InGa3P3Sb (No. 6), Si on the In site, site fraction 1/4; DFT (PBEsol) (remark: doubtful); ΔE_sub: 0.32 eV